We ran r2SCAN+rVV10 on a bilayer of α-In2Se3-type Al2Te3 (fourfold side down) in AbBcA AbBcA stacking (stacking order: bottom → top, anions: uppercase) (remark: not checked against measurements; rough, as the gap is nearly or fully closed) and found that its energy relative to AbBcA BcCaB stacking is 85.79 meV per unit cell, its interlayer spacing between the facing atomic planes is 4.312 Å and its electrostatic potential step (vacuum above minus below) is -2515.2 mV.